First-principles data

When the reaction O-H* + HfCpCl3 → O-Hf(C5H5)Cl2* + HCl (HfCpCl3 = trichloro(cyclopentadienyl)hafnium) at a full inhibitor layer of aniline (bound by aniline + OH* → C6H6N* + H2O; 4.2 per nm²) on OH-terminated amorphous HfO2 (6.7 OH nm⁻²) (1.19 nm² cell) is calculated with rev-vdW-DF2//r²SCAN+rVV10 (remark: not checked against measurements; a higher saddle may lie on the way; from a constrained structure, not a true saddle; one patch of a glass that a learned potential made; the products lie above the transition state), the ΔE‡ relative to the separated reactants is 2.13 eV and the shift of the transition-state energy by the inhibitor, inhibited less uninhibited surface, each at its best site is 3.08 eV.

We ran transition-state theory on HSE06-D3(BJ)//r²SCAN+rVV10 on tris(cyclopentadienyl)lanthanum adsorbed on a full inhibitor layer of (dimethylamino)trimethylsilane (bound by SiMe3(NMe2) + H* → SiC3H9* + C2H7N; 2.8 per nm²) on OH-terminated amorphous SiO2 (4.1 OH nm⁻²) (1.45 nm² cell, gas at 10 Pa) (remark: not checked against measurements; one patch of a glass that a learned potential made; the slab has a lower form; with estimated vibrations) and found that its log10 of the equilibrium site occupancy (fraction of sites) by the intact molecule at 250 °C, neglecting reactions is -5.5.

We ran optB88-vdW//r²SCAN+rVV10 on the reaction MoOF3* + H2 → MoHOF2* + HF on a-MoO3 (4.1 OH nm⁻²), modelling the native oxide of molybdenum, bearing the surface product of O-H* + MoOF4 → O-MoOF3* + HF (1.46 nm² cell) (remark: not checked against measurements; from a constrained structure, not a true saddle; one patch of a glass that a learned potential made; the precursor's own reaction is doubtful) and found that its ΔE‡ relative to the separated reactants is 1.38 eV.

We ran rev-vdW-DF2//r²SCAN+rVV10 on the reaction NiCp2 → C10H9Ni* + H* (by C-H scission, with the H going to the surface's N; NiCp2 = bis(cyclopentadienyl)nickel) on bare TiN(100) (1.16 nm² cell) (remark: not checked against measurements) and found that its reaction energy from the separated reactants to the adsorbed products is -1.09 eV.

When HfCl4 adsorbed on a full inhibitor layer of butanethiol (bound by BuSH + NH2* → C4H9S* + NH3; 3.4 per nm²), less one molecule per cell, on Si(100)-(2×1), with one NH2 and one H on each dimer, and every NH2 on the same side of the row (1.18 nm² cell) is calculated with r²SCAN+rVV10 (remark: not checked against measurements), the energy change on adsorption of the intact molecule (negative if bound) is -1.47 eV.

When the reaction [C4H9S]* + MoO2Cl2 → Cl* + [C4H9S]MoO2Cl at a full inhibitor layer of butanethiol (bound by BuSH + OH* → C4H9S* + H2O; 5.8 per nm²) on hydroxylated (0001) surface of hexagonal La2O3 with 10.0 OH groups per nm² (1.20 nm² cell) is calculated with optB88-vdW//r²SCAN+rVV10 (remark: not checked against measurements; in the adsorbed product the ligand only bridges to the surface; other bonds change too; the slab has a lower form; the surface has many forms, and lower ones may exist), the reaction energy from the separated reactants to the adsorbed products is 0.69 eV.

When the reaction C4H11O3Si* + H2 → Si(nBu)(OH)3 + H* at a full inhibitor layer of butyltrihydroxysilane (bound by Si(nBu)(OH)3 + OH* → SiC4H11O3* + H2O; 3.6 per nm²) on amorphous Al2O3 with 7.2 OH per nm² (1.11 nm² cell) is calculated with r²SCAN+rVV10 (remark: one patch of a glass that a learned potential made; the slab has a lower form), the Bader charge of the reacting Al atom at the transition state is 2.58 e and the Bader charge of the reacting O atom at the transition state is -1.55 e.

We ran transition-state theory on r²SCAN+rVV10 on the reaction O-[C6H11]* + HfCl4 → O-HfCl3* + [C6H11]Cl at a full inhibitor layer of 3-hexyne (bound by hexyne + H* → C6H11*; 2.8 per nm²) on Cu2O(100) with a bridging OH density of 5.6 nm⁻², as a model of the native oxide on Cu (1.43 nm² cell, gas at 10 Pa) (remark: not checked against measurements; a higher saddle may lie on the way; an unconfirmed saddle; with estimated vibrations) and found that its log10 of the forward rate constant from the adsorbed state (s⁻¹) at 250 °C is -16.3.

When MoF6 adsorbed on a full inhibitor layer of butanal (bound by butanal → C4H7O* + ½ H2; 4.0 per nm²) on bare W(110) (1.48 nm² cell) is calculated with transition-state theory on rev-vdW-DF2//r²SCAN+rVV10 (remark: not checked against measurements; the adsorbed precursor is ionized, so this holds only at about one per cell; with estimated vibrations), the Arrhenius activation energy for molecular desorption (400 °C) is 0.75 eV, the log10 of the first-order rate constant for molecular desorption in s⁻¹ at 250 °C is 8.1, the log10 of the first-order rate constant for molecular desorption in s⁻¹ at 400 °C is 9.7 and the log10 of the first-order rate constant for molecular desorption in s⁻¹ at 550 °C is 10.7.

We ran transition-state theory on rev-vdW-DF2//r²SCAN+rVV10 on the reaction [C2H3O2]* + MoCp2H2 → H* + [C2H3O2]MoH(C5H5)2 (MoCp2H2 = bis(cyclopentadienyl)dihydridomolybdenum) at a full inhibitor layer of acetic acid (bound by AcOH + NH2* → C2H3O2* + NH3; 4.3 per nm²), less one molecule per cell, on a-Si3N4 slab terminated by NH2 (4.3 nm⁻²) and NH (4.3 nm⁻²) (1.16 nm² cell, gas at 10 Pa) (remark: not checked against measurements; a higher saddle may lie on the way; an unconfirmed saddle; its edge-sharing tetrahedra may be unusually reactive; one patch of a glass that a learned potential made; the slab has a lower form; with estimated vibrations) and found that its Arrhenius Ea of the reaction from the adsorbed state at 250 °C is 3.04 eV, its log10 of the forward rate constant from the adsorbed state (s⁻¹) at 250 °C is -17.8, its lg(k_rev/s⁻¹), T = 250 °C is -5.0 and its log10 of the reaction probability at 250 °C is -28.6.

When the reaction Hf(MeCp)2Me2 → Hf(MeCp)Me2* + MeCp* (Hf(MeCp)2Me2 = dimethylbis(methylcyclopentadienyl)hafnium) on bare (110) face of molybdenum (1.12 nm² cell) is calculated with optB88-vdW//r²SCAN+rVV10 (remark: r2SCAN+rVV10 missed its lab check on barriers; a higher saddle may lie on the way; crowded by its periodic images; the saddle covers only part of the step; the saddle may be that of another motion), the ΔE‡ relative to the separated reactants is -1.77 eV and the greatest barrier out of a local minimum on the reaction path is 0.12 eV.

When bis(ethylcyclopentadienyl)ruthenium adsorbed on a full inhibitor layer of phenylphosphonic acid (bound by PhPO3H2 → PC6H6O3* + ½ H2; 1.9 per nm²) on bare (0001) face of ruthenium (1.57 nm² cell, gas at 10 Pa) is calculated with transition-state theory on r²SCAN+rVV10 (remark: not checked against measurements; with estimated vibrations), the log10 of the equilibrium site occupancy (fraction of sites) by the intact molecule at 250 °C, neglecting reactions is -3.2.

We ran transition-state theory on optB88-vdW//r²SCAN+rVV10 on HfCl4 adsorbed on a full inhibitor layer of methanesulfonic acid (bound by MeSO3H → CH3SO3* + ½ H2; 5.4 per nm²) on bare (111) face of copper (1.48 nm² cell, gas at 10 Pa) (remark: not checked against measurements; the reference layer relaxed to a lower form; with estimated vibrations) and found that its log10 of the equilibrium site occupancy (fraction of sites) by the intact molecule at 250 °C, neglecting reactions is -2.6.

When H2 adsorbed on AlN(0001), with NH2 on three in four of the top Al atoms and NH3 on the rest, carrying the product of Ru(dmbd)(CO)3 → Ru(dmbd)(CO)2* + CO (1.00 nm² cell) is calculated with HSE06-D3(BJ)//r²SCAN+rVV10 (remark: not checked against measurements; the polar slab has an unscreened field; the precursor's own reaction is doubtful), the energy change on adsorption of the intact molecule (negative if bound) is -0.09 eV.

We ran rev-vdW-DF2//r²SCAN+rVV10 on the reaction C5H4N* + H2O → pyridine + OH* at a full inhibitor layer of pyridine (bound by pyridine → C5H4N* + H*; 3.8 per nm²) on bare C54-TiSi2(001) (1.57 nm² cell) (remark: r2SCAN+rVV10 missed its lab check on layers' densities and losses; other bonds change too; the slab has a lower form) and found that its reaction energy from the separated reactants to the adsorbed products is -1.68 eV, its energy of the separated products relative to the separated reactants is -0.25 eV and its energy required to desorb the gaseous product is 1.43 eV.

We ran optB88-vdW//r²SCAN+rVV10 on the reaction C4H7O* + H2 → butanal + H* at a full inhibitor layer of butanal (bound by butanal → C4H7O* + ½ H2; 6.1 per nm²) on bare (0001) face of cobalt (1.47 nm² cell) (remark: r2SCAN+rVV10 missed its lab check on layers' densities and losses; the reference surface relaxed to a lower form; the surface rearranged as it relaxed) and found that its energy of the separated products relative to the separated reactants is 0.24 eV and its annealed-surface reaction energy, separated reactants to separated products is 0.20 eV.

When MoCl5 adsorbed on a full inhibitor layer of aniline (bound by aniline + OH* → C6H6N* + H2O; 4.9 per nm²) on OH-terminated wurtzite ZnO(0001) with a bridging hydroxyl density of 5.6 nm⁻² (1.44 nm² cell, gas at 10 Pa) is calculated with transition-state theory on HSE06-D3(BJ)//r²SCAN+rVV10 (remark: not checked against measurements; the adsorbed precursor is ionized, so this holds only at about one per cell; the polar slab has an unscreened field; with estimated vibrations), the log10 of the equilibrium site occupancy (fraction of sites) by the intact molecule at 400 °C, neglecting reactions is -6.3.

We ran r²SCAN+rVV10 on bis(ethylcyclopentadienyl)ruthenium adsorbed on a full inhibitor layer of (dimethylamino)trimethylsilane (bound by SiMe3(NMe2) + H* → SiC3H9* + C2H7N; 3.3 per nm²) on Si0.5Ge0.5(100), with OH on each dimer's Si and H on its Ge, on alternate sides of the row (1.22 nm² cell) (remark: not checked against measurements; one random arrangement of the alloy) and found that its energy change on adsorption of the intact molecule (negative if bound) is -0.57 eV.

We ran transition-state theory on optB88-vdW//r²SCAN+rVV10 on the reaction C2H3O2* + H2 → AcOH + H* at a full inhibitor layer of acetic acid (bound by AcOH + OH* → C2H3O2* + H2O; 3.4 per nm²) on amorphous WO3 slab with a surface OH density of 4.1 per nm², modeling the native oxide on tungsten (1.46 nm² cell, gas at 10 Pa) (remark: r2SCAN+rVV10 missed its lab check on layers' densities and losses; from a constrained structure, not a true saddle; one patch of a glass that a learned potential made; the reference surface relaxed to a lower form; with estimated vibrations) and found that its Arrhenius Ea of the reaction from the adsorbed state at 250 °C is 1.16 eV, its log10 of the forward rate constant from the adsorbed state (s⁻¹) at 250 °C is 0.5 and its log10 of the reaction probability at 250 °C is -11.6.

When the reaction Ru(EtCp)2 → C14H17Ru* + H* (by C-H scission; Ru(EtCp)2 = bis(ethylcyclopentadienyl)ruthenium) at a full inhibitor layer of aniline (bound by aniline → C6H6N* + ½ H2; 3.0 per nm²), less one molecule per cell, on bare (111) face of rhodium (0.99 nm² cell) is calculated with rev-vdW-DF2//r²SCAN+rVV10 (remark: not checked against measurements; its electronic state is in doubt; r2SCAN+rVV10's magnetism here may be an artefact), the ΔE‡ relative to the separated reactants is -0.45 eV, the activation barrier relative to the adsorbed state is 0.49 eV, the shift of the transition-state energy by the inhibitor, inhibited less uninhibited surface, each at its best site is 0.98 eV and the reaction energy from the separated reactants to the adsorbed products is -1.00 eV.

When the reaction O-H* + MoO2(acac)2 → O-MoO2(acac)* + Hacac (MoO2(acac)2 = bis(acetylacetonato)dioxomolybdenum) on hydroxylated m-ZrO2(-111), bridging OH coverage 4.5 nm⁻² (1.33 nm² cell) is calculated with rev-vdW-DF2//r²SCAN+rVV10 (remark: r2SCAN+rVV10 missed its lab check on barriers), the ΔE‡ relative to the separated reactants is -0.88 eV.

We ran optB88-vdW//r²SCAN+rVV10 on HfCl4 adsorbed on a full inhibitor layer of 3-hexyne (bound by hexyne → C6H9* + ½ H2; 3.2 per nm²), less one molecule per cell, on bare cubic TaN(100), distorted (1.54 nm² cell) (remark: not checked against measurements; includes a rearrangement of the surface; it binds more strongly between the inhibitors; its electronic state is in doubt; the ideal slab's distortion is peculiar to this cell) and found that its energy change on adsorption of the intact molecule (negative if bound) is -1.15 eV.